Calculated properties

Ba5 F1 Ge3 [I4/mcm, #140] | r2SCAN meta-GGA | interband ε2 (3 eV): 8.5 | interband ε2 (5 eV): 5.5
Ir8 La3 Sn1 [R3m, #160] | r2SCAN meta-GGA | interband ε2 (3 eV): 16 | interband ε2 (5 eV): 10